Ga2AlAsSe3 in Cm, monoclinic by r2SCAN => density 4.62 g/cm³, energy above competing phases 26 meV/atom, cohesive energy 3.53 eV/atom
La9InTe14 in P1 by r2SCAN+rVV10 => density 5.96 g/cm³, energy above competing phases 85 meV/atom, cohesive energy 4.86 eV/atom